Calculated properties

LDA (VWN) predicts that B1 lanthanum phosphide (-0.75% [001] uniaxial strain) has a density of electronic states g(E) within roughly 0.2 eV on either side of the Fermi level of 0.101 states/eV per atom.
DFT-r2SCAN gives ordered Si0.5Ge0.5 in P-6m2 (biaxially strained by -3.6% in the (10-10) plane) a volume of 20.1 Å3/atom.